- CaTiO$_{3}$ in the perovskite structure with 6 La and 6 Al substituting for Ca and Ti, respectively, per 8 f.u., a single unstressed quasi-random cell: HSE06 on r2SCAN+rVV10 geometries (remark: not checked against measurements) energy relative to 0.25 perovskite CaTiO3 + 0.75 perovskite LaAlO3 52.6 meV per formula unit